* PbBiIrSe4Br (C2/m), ISPIN = 1: r2SCAN+rVV10 formation energy -0.29 eV per atom
* calcium sulfate (Cm): r2SCAN density 1.95 g/cm³, energy above competing phases 156 meV/atom, cohesive energy 4.97 eV/atom [observed: CaSO4 (Cmcm): density = 2.96 g/cm³ (anhydrous), cohesive energy = 2887.8 kJ/mol (298 K, enthalpy of atomisation at 298.15 K)]
* Sc4Ni2In3Si (P-62m): r2SCAN volume 18.9 Å³ per atom
* Cu3MoO3 (Cmmm): r2SCAN formation energy -1.15 eV per atom